Simulation summary

Task: estimate the PW91 result for Ti2P4S in P-6m2.
Answer: formation energy per atom -0.18 eV atom⁻¹

Q: What does MACE-MPA-0 (machine-learned potential) give for Fe4Ni in R-3m?
A: The formation energy per atom is 0.04 eV atom⁻¹.

Task: estimate the LDA result for CsRbSn2I6 in P4/mmm.
Answer: formation energy per atom -1.19 eV atom⁻¹

Task: estimate the MACE-MPA-0 (machine-learned potential) result for Nb6PtAl in Pm-3.
Answer: formation energy per atom -0.33 eV atom⁻¹

Q: What does GGA-PBE give for HfWTe8 in P422?
A: The formation energy per atom is -0.24 eV atom⁻¹.

Q: What does GGA-PBE give for LaSc2N3 in P-3m1?
A: The formation energy per atom is -1.56 eV atom⁻¹.

Q: What does GGA-PBE give for In3Sb2As in C222?
A: The formation energy per atom is -0.15 eV atom⁻¹.

Task: estimate the GGA-PBEsol result for ZrMoN2 in P-3m1.
Answer: formation energy per atom -1.09 eV atom⁻¹

Task: estimate the GGA-PBEsol result for Sc4YN5 in C2/m.
Answer: formation energy per atom -2.01 eV atom⁻¹

Q: What does GGA-PBEsol give for Ru5Ni3 in Im-3m?
A: The formation energy per atom is 0.39 eV atom⁻¹.

Task: estimate the PET-MAD-S 1.6 (machine-learned potential) result for ordered AgCl0.5Br0.5 in Amm2.
Answer: formation energy per atom -0.56 eV atom⁻¹

Q: What does PBE+D3 give for ordered Ga0.875Al0.125Sb in P-4m2 (remark: doubtful: it includes the strain energy of another functional's geometry)?
A: The formation energy per atom is -0.17 eV atom⁻¹.

Q: What does r²SCAN give for LiBiSe3 in R-3c?
A: The formation energy per atom is -0.28 eV atom⁻¹.

Task: estimate the revTPSS result for LaSbRu2O6 in R3 (remark: doubtful: it includes the strain energy of another functional's geometry).
Answer: formation energy per atom -1.53 eV atom⁻¹

Task: estimate the PET-OMat-S (machine-learned potential) result for Li3Ge2 in P4/mbm.
Answer: formation energy per atom -0.27 eV atom⁻¹

Task: estimate the PET-OMAD-S (machine-learned potential) result for Cs2Cu2Br3Cl3 in Fmm2.
Answer: formation energy per atom -1.14 eV atom⁻¹